Simulation summary

compound & symmetry & case & functional & result \\
\hline
Sc₂CaI₆ & P312, no. 149 & - & r2SCAN+rVV10 & V/N 36.6 A^3/atom \\
TiTmSbO₆ & P312, no. 149 & - & DFT-r2SCAN & density ρ 6.58 g cm⁻³; energy above the lowest-energy combination of other phases 30 meV atom⁻¹ \\
Pd₂MgSc & Fm3̄m, no. 225 & - & DFT-r2SCAN & magnetization M 0.00 μB/atom \\
BiSrI & P4/nmm, no. 129 & - & DFT-r2SCAN & magnetization M 0.00 μB/atom \\
VO & P6₃/mmc, no. 194 & double counting: following, kelvin: 600 & PBEsol+DMFT at 600 K & DMFT magnetic-ion character of the band-edge states (lesser of the two edge values, 0 if there is no gap or a broad band defines it) 93 % \\
HgRb₄Cl₆ & Im3̄m, no. 229 & - & r2SCAN+rVV10 & V/N 35.2 A^3/atom \\
double perovskite BiLuBa₂O₆ & - & - & DFT-HSE06 & calculated smallest valence-to-conduction band separation at the same k-point 3.45 eV \\
Sn₂Ga₂Ba₃ & Immm, no. 71 & - & DFT-r2SCAN & magnetization M 0.00 μB/atom \\